Computed values

At the transition-state theory on rev-vdW-DF2//r2SCAN+rVV10 level, the reaction O-H* + InMe3 → O-InMe2* + CH4 (first ligand exchange) on dried amorphous SiO2, with strained, exposed Si and 1.4 free OH per nm² (1.45 nm² cell) (remark: r2SCAN+rVV10 missed its lab check on barriers; one patch of a glass that a learned potential made) shows a log10 of the rate of crossing the barrier in s⁻¹ (from the gas at 1 Torr, per free site, 200 °C) of 4.0, a log10 of the rate of crossing the barrier in s⁻¹ (from the gas at 1 Torr, per free site, 300 °C) of 3.4 and a log10 of the rate of crossing the barrier in s⁻¹ (from the gas at 1 Torr, per free site, 400 °C) of 3.0. According to transition-state theory on HSE06-D3(BJ)//r2SCAN+rVV10, the reaction B(CH3)3(g) → B(CH3)2* + CH3* (dissociative adsorption; the two halves go to the two atoms of one dimer) at whichever two nearby dimer atoms give the lowest path (bare Ge and bare Ge) on clean Ge(001)-(2×1) (2.56 nm² cell) (remark: r2SCAN+rVV10 missed its lab check on barriers) has a log10 of the rate of crossing the barrier in s⁻¹ (from the gas at 1 Torr, per free site, 300 °C) of -0.4, a log10 of the rate of crossing the barrier in s⁻¹ (from the gas at 1 Torr, per free site, 400 °C) of -0.3, a log10 of the rate of crossing the barrier in s⁻¹ (from the gas at 1 Torr, per free site, 500 °C) of -0.2, a log10 of the rate constant of crossing the barrier in s⁻¹ (from the adsorbed state, 300 °C) of 7.1, a log10 of the rate constant of crossing the barrier in s⁻¹ (from the adsorbed state, 400 °C) of 7.8 and a log10 of the rate constant of crossing the barrier in s⁻¹ (from the adsorbed state, 500 °C) of 8.4.